First-principles data

Calculations on the decomposition of chemisorbed or physisorbed CH$_2$CHC to surface-bound CHCHC and H on N/Ti-terminated TiN(100) with r2SCAN+rVV10//rev-vdW-DF2 (remark: not checked against measurements) yield a reaction energy for separately adsorbed reactants and products of 0.91 eV.

Calculations on loss of one H atom from adsorbed COH to the surface, forming CO* and H*, on Al-terminated RuAl(100) with RPBE//rev-vdW-DF2 (remark: not checked against measurements) yield a reaction energy for separately adsorbed reactants and products of -1.25 eV.

With RPBE//rev-vdW-DF2, we obtain for ring-opening reaction of cyclo[CCCH(O)CHCH]* to adsorbed CCHCHCH(C)O over Ir(211) (remark: not checked against measurements) a reaction energy for separately adsorbed reactants and products of -0.58 eV.

With RPBE//rev-vdW-DF2, we obtain for the elementary step N$_2$O* → N$_2$* + O* on CO-covered Ru(0001) with 7.9 preadsorbed CO per nm² (A = 1.02 nm²) (remark: not checked against measurements) a reaction energy for separately adsorbed reactants and products of -2.13 eV.

Calculations on the Cl-elimination step SiCl$_3$N(C(CH$_3$)(NCH$_3$))(CH$_3$)(ad) → SiCl$_2$N(C(CH$_3$)(NCH$_3$))(CH$_3$)(ad) + Cl(ad) on the Ni/Si termination of NiSi(111) with RPBE//rev-vdW-DF2 (remark: not checked against measurements; a lower, chelated state may have been missed) yield a reaction energy for separately adsorbed reactants and products of -1.61 eV.

With r2SCAN+rVV10//rev-vdW-DF2, we obtain for the splitting of an adsorbed H$_2$ molecule into 2 H adatoms on H-precovered Rh(111), initial H coverage 13.9 nm⁻² (A = 1.01 nm²) (remark: not checked against measurements; the slab's lower magnetic state isn't used) a reaction energy for separately adsorbed reactants and products of -0.81 eV.

With r2SCAN+rVV10, we obtain for the reaction NH2* + aniline → NHPh* + NH3 on a-Si$_3$N$_4$ surface bearing 4.3 NH$_2$ groups and 4.3 NH groups per nm² (supercell area of 1.16 nm²) (remark: not checked against measurements; its edge-sharing tetrahedra may be unusually reactive; one patch of a glass that a learned potential made; the slab has a lower form) a reaction energy before product desorption, relative to the separated reactants of -0.78 eV, a reaction energy from the separated reactants to the separated products of -0.27 eV and a ΔE$_{des}$ (gaseous product) of 0.51 eV.

With rev-vdW-DF2, we obtain for the reaction Al(N(CH3)2)2(CH3)* → Al(N(CH3)2)(CH3)* + N(CH3)2* on Al-terminated γ-TiAl(110) (remark: this method puts whole depositions too far uphill) a reaction energy for separately adsorbed reactants and products of 0.10 eV.